Computed values

KLa2PaO6 [#164] (temperature: 300) was studied in DFT-PBEsol, where its share of the heat-carrying phonons' scattering that is by four-phonon collisions at 300 K by the Boltzmann equation in PBEsol equals 9 % and its free path beyond which half of the heat is carried at 300 K by the Boltzmann equation in PBEsol equals 13.5 nm.

Th2O3Se [#129] (temperature: 300) was studied in DFT-PBEsol, where its share of the heat-carrying phonons' scattering that is by four-phonon collisions at 300 K by the Boltzmann equation in PBEsol equals 4 % and its free path beyond which half of the heat is carried at 300 K by the Boltzmann equation in PBEsol equals 34.6 nm.

Within DFT-PBEsol, 2H-LiTaS2 (temperature: 300) is found to have a share of the heat-carrying phonons' scattering that is by four-phonon collisions at 300 K by the Boltzmann equation in PBEsol of 7 % and a free path beyond which half of the heat is carried at 300 K by the Boltzmann equation in PBEsol of 57.8 nm.

NbRuAs [#216] (temperature: 300) was studied in DFT-PBEsol, where its share of the heat-carrying phonons' scattering that is by four-phonon collisions at 300 K by the Boltzmann equation in PBEsol equals 5 % and its free path beyond which half of the heat is carried at 300 K by the Boltzmann equation in PBEsol equals 58.7 nm.

CoNbO4 [I41md] (temperature: 300) was studied in DFT-PBEsol, where its share of the heat-carrying phonons' scattering that is by four-phonon collisions at 300 K by the Boltzmann equation in PBEsol equals 4 % and its free path beyond which half of the heat is carried at 300 K by the Boltzmann equation in PBEsol equals 39.7 nm.

Within DFT-PBEsol, calcite-type InBO3 [R-3c] (temperature: 300) is found to have a share of the heat-carrying phonons' scattering that is by four-phonon collisions at 300 K by the Boltzmann equation in PBEsol of 5 % and a free path beyond which half of the heat is carried at 300 K by the Boltzmann equation in PBEsol of 48.0 nm.